α-cristobalite SiO2(101) with 4.9 single silanols per nm², band of the rock of CH2 bonded to C and Zn (mixed with the motion of the slab's own bonds; one mode per cell) at the reacting site after the step O-SiMe3* + ZnEt2 → O-ZnEt* + SiMe3Et (earlier: SiMe3(NMe2) binds at O-H and loses NMe2 as HNMe2), 1.6 nm² cell | PBEsol (remark: not checked against measurements; the product may have lower forms; less sure, as it couples to atoms that were held; rough, from few k-points) | infrared intensity per cell, sum of the two in-plane polarizations: 21 km/mol